cubic Sr$_{2}$NF (space group Fd$\bar{3}$m)
functional: PBEsol+D3(BJ)
remark: doubtful: it includes the strain energy of another functional's geometry
ΔH$_{f}$: -2.05 eV/atom

TlGa2Al3As6 (space group P3m1)
functional: r2SCAN
remark: without LO-TO splitting
highest phonon wavenumber at q = 0 (without LO–TO splitting): 378 1/cm